monoclinic VLiSe₃ in Cm | DFT-HSE06 | volume: 26.1 Å³ per atom
cubic PbCd₃S₄ in Pm3̄m | DFT-PBEsol | bulk modulus: 74 GPa
monoclinic Zr₃HfB₄ in Cm | DFT-HSE06 | volume: 13.3 Å³ per atom
triclinic GaAlZn₃CdNa₂S₈ in P1 | optPBE-vdW | calculated smallest direct gap: 2.149 eV
orthorhombic PbCdCu₂S₂Se₂ in Fmm2 | PET-MAD-S 1.6 (machine-learned potential) | shear modulus (Hill average): 20.34 GPa | Young's modulus (Hill average): 54.85 GPa | Poisson's ratio (Hill average): 0.348 | longitudinal speed of sound in a polycrystal: 3.859 km/s | transverse speed of sound in a polycrystal: 1.863 km/s | elastic Debye temperature: 217.1 K
monoclinic K₃RbFr₂H₆ in Cm | PET-MAD-S 1.6 (machine-learned potential) | volume: 27.4 Å³ per atom
BaIn2P2 in P63/mmc | DFT-PBEsol | shear modulus (Hill average): 33.09 GPa | Young's modulus (Hill average): 82.24 GPa | elastic constant C11: 96.55 GPa | elastic constant C12: 29.86 GPa | elastic constant C13: 31.26 GPa | elastic constant C33: 101.6 GPa
Be2Cd4SeTe5 in P3m1 | PET-OMat-S (machine-learned potential) | volume: 30.5 Å³ per atom
tetragonal InAu₃ in I4/mmm | DFT-r2SCAN | density of states within about 0.2 eV of the Fermi level: 0.295 states/eV per atom
CsAgPbF6 in P312 | DFT-PBEsol | lowest optical phonon at the zone centre (negative if imaginary): 35.28 cm⁻¹
cubic AlPtHfLi in F4̄3m, lattice fixed to that of LiHfPtIn | DFT (LDA) | calculated smallest direct gap: 1.717 eV
orthorhombic Si₂Se₃S in Fmm2 | DFT (LDA) (remark: doubtful: it includes the strain energy of another functional's geometry) | formation energy: 0.10 eV per atom
cubic PtK₂ in Fm3̄m | DFT-PBEsol (remark: doubtful: two programs disagree under PBEsol) | volume: 34.3 Å³ per atom
tetragonal GaCaN in P4/nmm | DFT-PBEsol | calculated band gap: 0.00 eV
trigonal AlGaInAs₃ in P3m1 | DFT-r2SCAN | lattice constant a: 4.109 Å | lattice constant c: 10.11 Å | density: 4.900 g/cm³ | mean distance to the nearest neighbour: 2.482 Å
CaZnBr2 in R-3m, on the lattice of CaHgBr2 | DFT-PBEsol (remark: without LO-TO splitting) | highest zone-center phonon frequency: 242 cm⁻¹